At the LDA (VWN) level, manganese aluminum in Pm-3m, no. 221 shows a mean density of states in a window of roughly ±0.4 eV centred on EF of 1.173 states/eV per atom, a spin polarization ratio near the Fermi energy of -61.97 % and a maximum local spin moment of 1.950 Bohr magnetons. Measurements on MnAl (τ, P4/mmm) find an ordered moment of 1.94 μB (for Mn). According to HSE06, Cu substituting for Si in Ir2Si in Pnma (1 in 8) has a mean density of states in a window of roughly ±0.4 eV centred on EF of 0.327 states/eV per atom. According to TM, S substituting for Se (SSe) (site 2 of 4) in TaWSe₂Te₂ in P3m1, no. 156 (1 out of 12) has a mean density of states in a window of roughly ±0.4 eV centred on EF of 0.416 states/eV per atom. According to rev-vdW-DF2, Ta₅Ru₆Cu(001) in Immm, no. 71 (t_film = 13.1 Å) has a work function Φ of 5.10 eV. At the r2SCAN level, Re substituting for Ca (ReCa) in cubic calcium metasilicate perovskite in Pm-3m, no. 221 (1 out of 7) (remark: doubtful: two programs disagree under PBEsol) shows a maximum local spin moment of 4.385 Bohr magnetons. At the LDA level, Co₅Si₃ in Cmmm, no. 65 (remark: doubtful) shows a ΔHf of -0.62 eV per atom. According to PBEsol, a neutral P vacancy in a sheet of CaPS3 (40-atom cell) (remark: doubtful) has a CBM depth below vacuum of 4.02 eV. At the PBEsol+DMFT level, YMnPdSi₂(100) in I-4m2, no. 119 (t_film = 8.0 Å) shows a maximum dynamically screened moment of a d shell in the paramagnetic state of 3.457 Bohr magnetons and a largest equal-time local magnetic moment of any d shell of 3.607 Bohr magnetons.